Simulation summary

crystal, symmetry, system, method, remark, net spin magnetization integrated over the cell [Bohr magnetons], largest on-site spin moment [Bohr magnetons]
orthorhombic In5AlP4Sb2, Pmm2, "neutral Sb_In (next to 3 P and 1 Sb), 24-atom host supercell", GGA-PBEsol, doubtful, 0.211, 0.036
monoclinic Ga4Al3N3P4, Cm, "S_N (next to 4 Al), 1 out of 9", r²SCAN, doubtful, 0.248, 0.018
rhombohedral ordered In0.6Al0.4N, R-3m, "neutral Vac_In (site 1 of 2), 40-atom host supercell", r2SCAN+D3(BJ)-ATM, -, 3, 0.428
MgVO3, Cmcm, "Si substituting for Mg, 1 in 6", r²SCAN, -, 7.999, 1.792
rhombohedral ordered In0.875Ga0.125As0.625Sb0.375, R3m, "neutral As_i, 48-atom host supercell", PBE0, doubtful, 0.500, 0.176
cubic MgO2, -, "Sb_Mg, 1 out of 16", r²SCAN, -, 1, 0.073
orthorhombic ZnB4O7, Cmcm, "Ge_B (site 1 of 2), 1 out of 16", BLYP+D3, -, 1, 0.404
tetragonal RbMgSb, P4/nmm, "neutral Vac_Mg, 48-atom host supercell", r²SCAN, -, 1.998, 0.195
Mg2GeO4, Imma, "Bi substituting for Ge, 12.5% Bi", GGA-PBEsol, -, 0.926, 0.152
orthorhombic Na2Ca2C3O9, Amm2, "Cl_O (site 3 of 4), Cl doping level: 2.78%", GGA-PBEsol, -, 1, 0.204
tetragonal Cs4RhO4, I4/m, "N_O, 1 out of 16", r²SCAN, not the ground state, 9, 1.477
rhombohedral ordered Hg0.75Zn0.25Se0.25Te0.75, R3m, "Bi_Te (next to 4 Hg), 1 out of 12", revPBE0, doubtful, 0.003, 0.002
orthorhombic ordered In0.2Ga0.6Al0.2N, Imm2, "neutral Vac_In, 50-atom host supercell", r2SCAN+rVV10, -, 3, 0.628
perovskite LaYO3, -, "Ba_Y, Ba doping level: 12.5%", GGA-PBEsol, -, 1, 0.167
hexagonal WO3, P6/mmm, "Pt substituting for W, 16.7% Pt", r²SCAN, -, 2, 0.535
triclinic MnSnF6, P-1, "Fe_Mn, 1 out of 4", GGA-PBEsol, -, 0.926, 4.280